DFT results

compound  symmetry  case  functional  remark  electron work function [eV]
NbTi<sub>2</sub>Mo<sub>2</sub>S<sub>10</sub>  Cm, No. 8  freestanding sheet, 1 layer  HSE06+D3(BJ)  -  6.15
Y6Sb5Se  C2/m  (010) surface, 6.4 Å film  r²SCAN+SOC  -  3.85
Rh2Ge  -  (100) film, about 11 Å thick, with Ir for the outermost Rh  optB86b-vdW  -  4.89
(110)-oriented Hf<sub>2</sub>ZrIrN surface  Cmcm, No. 63  9.3 Å film  HSE06 hybrid DFT  -  3.51
(110)-oriented W<sub>5</sub>Mo surface  C2/m, No. 12  9.0 Å film  r²SCAN+SOC  -  4.11
IrNiO<sub>4</sub>  -  thin (001)-oriented layer, about 10 Å thick (on the ordered crystal's own axes), with N for the outermost O  r2SCAN meta-GGA  doubtful  5.89
BaPdAgZn  R3m  (11-20) surface, 6.7 Å film  OFR2  -  3.08
TiMoSe4  -  As substituting for Se (next to 1 Mo and 2 Ti) in a sheet, 4.17% As  DFT (PBEsol)  -  5.47
Sc<sub>2</sub>CoGa  -  thin (110)-oriented layer, about 9 Å thick, with Cu for the outermost Ga  r2SCAN meta-GGA  -  3.47
(110)-oriented MnPtCuAl surface  F-43m, No. 216  10.6 Å film  HSE06 hybrid DFT  -  4.56
MgZrPdAg  F-43m  (110) surface, 13.9 Å film  r2SCAN meta-GGA  -  3.83
(100)-oriented Ga<sub>2</sub>Al<sub>3</sub>As<sub>3</sub>Sb<sub>2</sub> surface  Imm2, No. 44  6.2 Å film  DFT-LDA  doubtful  4.90
(100)-oriented CaIrSn<sub>3</sub> surface  I4mm, No. 107  9.5 Å film  DFT (PBEsol)  -  4.07
(100)-oriented Pt<sub>4</sub>Cu<sub>3</sub>Sn surface  I4/mmm, No. 139  8.0 Å film  r2SCAN meta-GGA  -  4.95
(010)-oriented Ru<sub>2</sub>PtAl<sub>3</sub> surface  Cmmm, No. 65  12.6 Å film  HSE06 hybrid DFT  -  4.87
hexagonal LaScCu₄(10-10) slab  P6/mmm  film 14.6 angstroms in thickness  DFT (PBEsol)  -  4.03
ScPt2In  -  (110) film, about 7 Å thick, with Cd for the outermost In  r2SCAN meta-GGA  doubtful  4.49
(100)-oriented BaZn<sub>2</sub>AsSb surface  P4/nmm, No. 129  9.7 Å film  HSE06 hybrid DFT  doubtful  3.37
(010)-oriented Ti<sub>4</sub>Ni<sub>2</sub>P<sub>3</sub> surface  Amm2, No. 38  16.1 Å film  r2SCAN meta-GGA  doubtful: the smearing may have much effect on the result  3.65
La<sub>5</sub>FeAg<sub>2</sub>  -  thin (010)-oriented layer, about 12 Å thick (on the ordered crystal's own axes), with Ce for the outermost La  HSE06 hybrid DFT  -  3.10
CaHf4Zn5  P4/mmm  (110) surface, 4.7 Å film  r2SCAN meta-GGA  -  3.84
Y2Pt4InGa  P-3m1  (10-10) surface, 3.8 Å film  r2SCAN meta-GGA  -  3.66
(110)-oriented NbCoCuIn surface  F-43m, No. 216  6.5 Å film  HSE06 hybrid DFT  -  4.49
(11-20)-oriented SrAuAs surface  P6<sub>3</sub>/mmc, No. 194  11.1 Å film  DFT (PBEsol)  -  3.79
SrIr2CuGa4  R-3m  (11-20) surface, 10.6 Å film  BEEF-vdW  -  4.22
Sc<sub>3</sub>GeS<sub>2</sub>  -  thin (001)-oriented layer, about 11 Å thick ({110} on the underlying cubic axes), with Y for the outermost Sc  DFT-LDA  -  2.72
HfTa<sub>2</sub>Nb<sub>2</sub>  -  thin (0001)-oriented layer, about 10 Å thick (on the ordered crystal's own axes), with Mo for the outermost Ta  HSE06 hybrid DFT  -  4.21
Ti<sub>2</sub>FeIn  -  thin (110)-oriented layer, about 8 Å thick (on the ordered crystal's own axes), with Al for the outermost In  SCAN+rVV10  -  4.52
Ti<sub>3</sub>V  -  thin (110)-oriented layer, about 11 Å thick  DFT-LDA  -  3.61
(110)-oriented Sc<sub>2</sub>Au<sub>3</sub>Ag surface  P4mm, No. 99  9.9 Å film  HSE06 hybrid DFT  -  4.20
NbInS<sub>2</sub>  -  thin (11-20)-oriented layer, about 8 Å thick, with V for the outermost Nb  HSE06 hybrid DFT  -  4.61
(100)-oriented SrAuCuGe<sub>2</sub> surface  I-4m2, No. 119  10.9 Å film  DFT-LDA  -  3.84